PBE+D3(BJ) gives WS3 (#127) a density of 3.406 g/cm³, a mean distance to the nearest neighbour of 2.173 Å, a lattice constant a of 12.08 Å, a lattice constant c of 3.743 Å and a shortest distance from W to another atom of 2.128 Å.
DFT-PBEsol predicts that 2H-SiC (-2.25% uniaxial strain along [11-20], other dimensions held) has a hole mass (harmonic mean over directions) of 0.696 m_e, an energy relative to the unstrained cell of 8.620 meV/atom and a uniaxial stress, positive in tension of -12.01 GPa. In experiments on unstrained SiC (phase not stated), the hole mass is 1 m_e.
DFT-PBEsol predicts that ordered AlP0.25As0.75 (#215) (remark: doubtful) has a mean electronic relative permittivity of 9.226 and a long-wavelength refractive index (mean over directions) of 3.038.
PBEsol+D3 predicts that a two-dimensional structure of GaSe has a hole mass (harmonic mean over directions) of 3.082 m_e and a mean in-plane Young's modulus of the sheet of 72.28 N/m.
DFT-PBE predicts that Nb6Cr3Ni3C2 (Imm2) has a volume of 13 Å³ per atom.
PBE0 gives NaY2CuS4 (#63) (+1.5% uniaxial strain along [001]) a calculated smallest direct gap of 2.659 eV.
DFT-PBE predicts that a two-dimensional structure of Sn2SiGeSe8 has an ionization energy of 5.7 eV.
DFT-PBE predicts that a two-dimensional structure of TaTe2 (+1.5% biaxial strain in its plane) has a lowest optical phonon at the zone centre (negative if imaginary) of 92.07 cm⁻¹.
rev-vdW-DF2 predicts that Sb4NI (#156) (on the lattice of As4NI) has a mean distance to the nearest neighbour of 2.698 Å and a mean distance from the Sb site to its 3 nearest neighbours of 2.708 Å.
SCAN gives Ga2PSb (P-4m2) a volume of 24 Å³ per atom.
rev-vdW-DF2 predicts that Ti2PtSe2Te4 (#156) has a density of 7.035 g/cm³, a mean distance to the nearest neighbour of 2.662 Å, a lattice constant a of 3.808 Å, a lattice constant c of 18.02 Å and a mean distance from the Ti site to its 6 nearest neighbours of 2.700 Å.
HSE06@PBE predicts that Mg6O5S (P2/m) (-2.25% uniaxial strain along [010]) has a calculated band gap of 3.0 eV.
DFT-r2SCAN gives Li4Hg2SiGeO8 (#6) (remark: doubtful: it includes the strain energy of another functional's geometry) a formation energy of -1.9 eV per atom.
Tersoff (force field) predicts that SiC7 (#215) (+2% biaxial strain in the (001) plane) has a volume of 7 Å³ per atom.
DFT (LDA) gives GaAlN2 (P3m1) (P3m1 order with 17% unlike pairs) a calculated band gap of 2.5 eV.
DFT-PBEsol gives In2TeP (#166) a density of states within about 0.2 eV of the Fermi level of 0.218 states/eV per atom and a mean Fermi velocity of 11.25 10⁵ m/s.
DFT-PBEsol predicts that InGa4AsSb4 (R3m) (-1% biaxial strain in the (0001) plane) has a volume of 28 Å³ per atom.
DFT-PBEsol gives TaNbVN3 (#174) (+1% biaxial strain in the (11-20) plane) (remark: doubtful) a density of states within about 0.2 eV of the Fermi level of 0.196 states/eV per atom.
DFT-PBEsol predicts that Mn3Co3Ni2N2 (#99) has a volume of 10 Å³ per atom.
DFT-PBEsol predicts that Ta3VN4O4 (#8) (remark: doubtful) has a hole mass (harmonic mean over directions) of 1.446 m_e.
DFT-PBEsol gives Sr2NbSnO6 (#123) a volume of 14 Å³ per atom.
DFT-r2SCAN gives ordered Fe3Ge0.5Si0.5 (#123) (+1% biaxial strain in the (001) plane) a density of states within about 0.2 eV of the Fermi level of 0.447 states/eV per atom, a spin polarisation near the Fermi level of 1.63 % and a largest spin moment on one atom of 2.684 μB.
TPSS predicts that MgMnTe2 (#115) has a calculated band gap of 2.0 eV.
optB88-vdW gives SnSi2Ge3 (#156) a density of states within about 0.2 eV of the Fermi level of 0.030 states/eV per atom.
B3PW91 gives tetragonal BaC2 (#139) a calculated smallest direct gap of 3.748 eV.
PET-MAD-S 1.6 (machine-learned potential) predicts that CdHgSSe (R3m) (remark: without LO-TO splitting) has a highest zone-center phonon of 254 cm⁻¹.
DFT-PBE gives V2TaNbO8 (#71) (spins alternating (110) planes) a largest spin moment on one atom of 1.569 μB and an energy relative to the ferromagnetic start of 101.5 meV per V atom.
DFT-PBEsol gives ScAl3C3 (#194) (+1.5% biaxial strain in the (0001) plane) an energy relative to the unstrained cell of 6.493 meV/atom and a mean in-plane stress, positive in tension of 6.401 GPa.
DFT-PBE gives ordered Hf0.25Zr0.75C (#12) (+1.5% biaxial strain in the (010) plane) a longest distance from Zr to its first shell of neighbours of 2.395 Å and a strain normal to the (010) plane of -0.758 %.
DFT-HSE06 predicts that hexagonal Na3P (#194) has a calculated smallest direct gap of 1.044 eV.
DFT-PBE gives PbSnO3 (#38) (+0.75% biaxial strain in the (010) plane) an energy relative to the unstrained cell of 0.988 meV/atom and a mean in-plane stress, positive in tension of 1.638 GPa.
PBE+U predicts that EuPdGe2 (#71) has a magnetic moment of 1.8 μB per atom.